crystal  space group  case  method  remark  result
CoIrGe2  P21  +1.6% uniaxial strain along [001]  rSCAN  -  near-Fermi-level density of states (DOS, window half-width ≈ 0.2 eV) 0.335 states/eV per atom
LuMn2Sn2  I4/mmm  -  rev-vdW-DF2  not the ground state  near-Fermi-level density of states (DOS, window half-width ≈ 0.2 eV) 1.079 states/eV per atom; max. atomic spin moment ms 2.972 μB
Y2BiS2  I4/mmm  -  PBEsol  -  near-Fermi-level density of states (DOS, window half-width ≈ 0.2 eV) 0.447 states/eV per atom
Co2Sn3Pb  Fmm2  -  PBEsol  -  near-Fermi-level density of states (DOS, window half-width ≈ 0.2 eV) 0.542 states/eV per atom; Voigt–Reuss–Hill shear modulus 54.70 GPa; VRH Young's modulus 140.5 GPa; Voigt-Reuss-Hill Poisson ratio ν_VRH 0.284; polycrystalline longitudinal sound velocity 4.203 km s⁻¹; transverse elastic wave velocity in the polycrystal 2.307 km s⁻¹